Calculated properties

* SrHfCu10 (P6/mmm, no. 191): DFT (LDA) C44 52.95 GPa, ν_VRH 0.330, aggregate compressional wave velocity V_P 4.925 km/s, transverse elastic wave velocity in the polycrystal 2.484 km/s, Debye temperature from elastic constants 348.1 K
* NbCoP (Pnma, no. 62): DFT-PBE V/N 12.9 Å^3/atom
* Ba2OsAlS6 (Fm-3m, no. 225): DFT (LDA) (remark: doubtful: it includes the strain energy of another functional's geometry) heat of formation -1.13 eV/atom
* BiSbS3, sheet: DFT-r2SCAN computed energy band gap 1.09 eV
* W2MoO9 (Cmmm, no. 65), P = 5 GPa: HSE06@PBE computed minimum direct band gap 2.615 eV
* ordered ZnS0.5Se0.5 (P3m1, no. 156): DFT (LDA) V/N 20.2 Å^3/atom
* TiSnSe2Te2, sheet, in the HfSnSe2Te2 lattice: DFT-PBEsol (remark: doubtful) E_vac − E_F 5.16 eV
* Sr3Ti2SnO9 (P4/mmm, no. 123), -0.8% axial strain in the [001] direction: DFT-PBEsol (remark: doubtful) directionally averaged hole effective mass (harmonic mean) 1.119 mₑ
* CuAu-ordered In0.5Ga0.5Sb, +2% axial strain in the [110] direction: PET-OMat-S (machine-learned potential) (remark: without LO-TO splitting) highest-frequency Γ mode without LO–TO splitting 188 cm^-1
* alpha-Ti3AlC2, biaxially strained by -3% in the (0001) plane, cell otherwise fixed: DFT-r2SCAN computed energy band gap 0.00 eV [measured: unstrained Ti3AlC2 (MAX phase, P63/mmc): band gap 0 eV (a metal, no gap)]
* Mg2ScNbO6 (P4/mmm, no. 123): DFT-r2SCAN (remark: doubtful) directionally averaged hole effective mass (harmonic mean) 1.745 mₑ
* MgCd3S4 (Amm2): DFT-r2SCAN CBM effective mass 0.19 mₑ